{"compound": "LaPuH2Cl4", "space_group": "P-6m2, no. 187", "method": "r2SCAN+rVV10", "average net Bader charge per La atom [e]": 1.99, "average net Bader charge per Pu atom [e]": 1.95, "average net Bader charge per H atom [e]": -0.57, "average net Bader charge per Cl atom [e]": -0.70}
{"compound": "HfZrCu2", "space_group": "P4/mmm", "method": "DFT-r2SCAN", "average net Bader charge per Hf atom [e]": 1.32, "average net Bader charge per Zr atom [e]": 1.21, "average net Bader charge per Cu atom [e]": -1.27}
{"compound": "AgGa2Al", "space_group": "R3m, no. 160", "method": "DFT-r2SCAN", "average net Bader charge per Ag atom [e]": -0.12, "average net Bader charge per Ga atom [e]": -0.32, "average net Bader charge per Al atom [e]": 0.77}
{"compound": "ScHfIrGa", "space_group": "P4mm, no. 99", "method": "DFT-r2SCAN", "average net Bader charge per Sc atom [e]": 1.53, "average net Bader charge per Hf atom [e]": 1.52, "average net Bader charge per Ir atom [e]": -1.96, "average net Bader charge per Ga atom [e]": -1.09}
{"compound": "Ba3Ag3Au2", "space_group": "Cmcm", "method": "DFT-r2SCAN", "average net Bader charge per Ba atom [e]": 1.27, "average net Bader charge per Ag atom [e]": -0.62, "average net Bader charge per Au atom [e]": -0.98}
{"compound": "MgHfRuPt", "space_group": "F-43m, no. 216", "method": "DFT-r2SCAN", "average net Bader charge per Mg atom [e]": 1.60, "average net Bader charge per Hf atom [e]": 1.72, "average net Bader charge per Ru atom [e]": -1.27, "average net Bader charge per Pt atom [e]": -2.06}
{"compound": "Nb2P5", "space_group": "Pnma, no. 62", "method": "DFT-r2SCAN", "average net Bader charge per Nb atom [e]": 1.42, "average net Bader charge per P atom [e]": -0.57}
{"compound": "rhombohedral LaFeO3", "space_group": "R-3c", "method": "r2SCAN+U", "average net Bader charge per La atom [e]": 2.15, "average net Bader charge per Fe atom [e]": 1.89, "average net Bader charge per O atom [e]": -1.35}
{"compound": "Hf5FeCo4", "space_group": "P4/mmm, no. 123", "method": "DFT-r2SCAN", "average net Bader charge per Hf atom [e]": 1.36, "average net Bader charge per Fe atom [e]": -1.34, "average net Bader charge per Co atom [e]": -1.36}
{"compound": "CaYAu2", "space_group": "Amm2, no. 38", "method": "DFT-r2SCAN", "average net Bader charge per Ca atom [e]": 1.39, "average net Bader charge per Y atom [e]": 1.72, "average net Bader charge per Au atom [e]": -1.56}
{"compound": "C12H20N14Ni", "space_group": "P-1, no. 2", "method": "r2SCAN+rVV10", "average net Bader charge per Ni atom [e]": 1.25, "average net Bader charge per C atom [e]": 0.63, "average net Bader charge per N atom [e]": -0.83, "average net Bader charge per H atom [e]": 0.14}
{"compound": "Ba2CdNpS5", "space_group": "Cmc2_1, no. 36", "method": "r2SCAN+rVV10", "average net Bader charge per Ba atom [e]": 1.49, "average net Bader charge per Cd atom [e]": 0.86, "average net Bader charge per Np atom [e]": 2.03, "average net Bader charge per S atom [e]": -1.17}
{"compound": "Ta3Si", "space_group": "I-4, no. 82", "method": "DFT-r2SCAN", "average net Bader charge per Ta atom [e]": 0.53, "average net Bader charge per Si atom [e]": -1.59}
{"compound": "YRh3As2", "space_group": "C2/m, no. 12", "method": "DFT-r2SCAN", "average net Bader charge per Y atom [e]": 1.80, "average net Bader charge per Rh atom [e]": -0.41, "average net Bader charge per As atom [e]": -0.29}
{"compound": "Sc6MnPd5", "space_group": "Immm", "method": "DFT-r2SCAN", "average net Bader charge per Sc atom [e]": 1.56, "average net Bader charge per Mn atom [e]": -0.59, "average net Bader charge per Pd atom [e]": -1.75}
{"compound": "La3Ir3Sb4", "space_group": "I-43d, no. 220", "method": "DFT-r2SCAN", "average net Bader charge per La atom [e]": 1.54, "average net Bader charge per Ir atom [e]": -1.26, "average net Bader charge per Sb atom [e]": -0.21}
{"compound": "CuN2F2", "space_group": "C2/m, no. 12", "method": "r2SCAN+rVV10", "average net Bader charge per Cu atom [e]": 1.39, "average net Bader charge per N atom [e]": 0.00, "average net Bader charge per F atom [e]": -0.70}
{"compound": "MgIrCuIn", "space_group": "F-43m, no. 216", "method": "DFT-r2SCAN", "average net Bader charge per Mg atom [e]": 1.61, "average net Bader charge per Ir atom [e]": -1.83, "average net Bader charge per Cu atom [e]": -0.25, "average net Bader charge per In atom [e]": 0.47}
{"compound": "Pd8AgGa2", "space_group": "C2/m, no. 12", "method": "DFT-r2SCAN", "average net Bader charge per Pd atom [e]": -0.20, "average net Bader charge per Ag atom [e]": 0.12, "average net Bader charge per Ga atom [e]": 0.73}
{"compound": "LaPTe", "space_group": "Pnma, no. 62", "method": "r2SCAN+rVV10", "average net Bader charge per La atom [e]": 1.67, "average net Bader charge per P atom [e]": -0.60, "average net Bader charge per Te atom [e]": -1.08}
{"compound": "Pd3Ga2", "space_group": "R-3m, no. 166", "method": "DFT-r2SCAN", "average net Bader charge per Pd atom [e]": -0.40, "average net Bader charge per Ga atom [e]": 0.60}
{"compound": "Pd5Pt5Au2", "space_group": "P-1, no. 2", "method": "DFT-r2SCAN", "average net Bader charge per Pd atom [e]": 0.12, "average net Bader charge per Pt atom [e]": -0.10, "average net Bader charge per Au atom [e]": -0.04}
{"compound": "Ba5Ga6H2", "space_group": "P-3c1, no. 165", "method": "DFT-r2SCAN", "average net Bader charge per Ba atom [e]": 1.24, "average net Bader charge per Ga atom [e]": -0.79, "average net Bader charge per H atom [e]": -0.75}
{"compound": "Ba5Ge2Bi", "space_group": "I4/mcm, no. 140", "method": "DFT-r2SCAN", "average net Bader charge per Ba atom [e]": 1.10, "average net Bader charge per Ge atom [e]": -1.69, "average net Bader charge per Bi atom [e]": -1.93}